DFT results

aqueous equilibrium [TiF6]²⁻ + F⁻ ⇌ [TiF7]³⁻ by ωB97M-V/SMD//B3LYP-D4 with no outer waters (remark: this method missed its lab check; the method's mean absolute error on like measurements is 8.1 log units) => log10 of the complex formation constant at 25 °C -17.2, standard free energy of reaction (ΔG°_r, 25 °C) 97.9 kJ/mol
aqueous equilibrium [Au(S2O3)(H2O)]⁻ + S2O3²⁻ ⇌ [Au(S2O3)2]³⁻ + H2O, ligand, in any protonation state: thiosulfate by r²SCAN-D4/SMD//B3LYP-D4 with no outer waters (remark: the same calculation in ωB97M-V/SMD missed its lab check; the method's mean absolute error on like measurements is 8.8 log units) => log10 of the complex formation constant at 25 °C 19.1
the aqueous equilibrium [Ga(H2O)6]³⁺ + C3H3N2⁻ ⇌ [Ga(C3H4N2)(OH)(H2O)4]²⁺ + H2O, ligand, in any protonation state: pyrazole by r²SCAN-D4/SMD//B3LYP-D4 with 12 explicit outer waters (remark: the same calculation in ωB97M-V/SMD missed its lab check; the method's mean absolute error on like measurements is 1.9 log units) => log10 of the complex formation constant at 25 °C 12.7
displacement of 2 H2O from aqueous [Fe(H2O)6]³⁺ by one C3H6NO3⁻ anion to form [Fe(C3H6NO3)(H2O)4]²⁺, ligand, in any protonation state: L-serinate by PBE0-D3(BJ)/SMD//B3LYP-D4 with 12 explicit outer waters (remark: the same calculation in ωB97M-V/SMD missed its lab check; the method's mean absolute error on like measurements is 2.2 log units) => log10 of the complex formation constant at 25 °C 12.8